Computed values

transition-state theory on r²SCAN+rVV10 gives the reaction Mo(PhEt)(PhEt·H)* + H2 → Mo(PhEt·H)(H2)* + PhEt (with the co-reactant's H-H bond parted) on amorphous SiO2 with 4.1 OH per nm², carrying the product of O-H* + Mo(PhEt)2 → O-Mo(PhEt)(PhEt·H)* (1.45 nm² slab cell, gas phase at 10 Pa) (remark: not checked against measurements; a lower path may exist; a structure isn't fully relaxed; one patch of a glass that a learned potential made; the adsorbed product is no minimum; the precursor's own reaction is doubtful; the slab has a lower form; with estimated vibrations) a log10 of net reaction events per site per second at 150 °C, disregarding competing reactions of -17.4, a log10 of net reaction events per site per second at 250 °C, disregarding competing reactions of -12.6, a log10 of net reaction events per site per second at 350 °C, disregarding competing reactions of -9.3 and a log10 of net reaction events per site per second at 450 °C, disregarding competing reactions of -7.0.

transition-state theory on rev-vdW-DF2//r²SCAN+rVV10 gives the reaction MoCl5 → MoCl4* + Cl* at a full inhibitor layer of bis(dimethylamino)dimethylsilane (bound by SiMe2(NMe2)2 → SiC4H12N* + C2H6N*; 1.1 per nm²) on clean TiN(100) surface (1.78 nm² slab cell, gas phase at 10 Pa) (remark: not checked against measurements; from a constrained structure, not a true saddle; other bonds change too; the product can fall back, so it assumes a further step that takes 1 s; with estimated vibrations) a log10 of net reaction events per site per second at 250 °C, disregarding competing reactions of 2.0, a log10 of net reaction events per site per second at 400 °C, disregarding competing reactions of 1.7 and a log10 of net reaction events per site per second at 550 °C, disregarding competing reactions of 1.5.

PBEsol gives N at the Σ13 (510)[001] symmetric tilt grain boundary in fcc Cu (1 solute atom per 0.98 nm²) (remark: only its sign in r2SCAN was checked against measurements) a ΔW$_{sep}$ per solute atom (Rice-Wang), as-cleaved solute site, negative for embrittlement of -0.53 eV.

TASK on r²SCAN+rVV10 geometries gives 2H-MoSe2 (P63/mmc) with Nb on 12.5% of the Mo sites (2.0×10²¹ cm⁻³) (bulk layered crystal, periodic array of neutral dopants, at the undoped r2SCAN+rVV10 lattice, no spin-orbit coupling) (remark: not checked against measurements) a minority-spin energy shift of the lowest split CBM component (doped minus undoped) of 0.080 eV, a spectral weight of the lowest level of the split conduction band edge (minority spin) of 79 %, a shift of the second-lowest minority-spin CBM-derived level upon doping of 0.184 eV and a spectral weight of the second-lowest CBM-derived level (minority spin) of 11 %.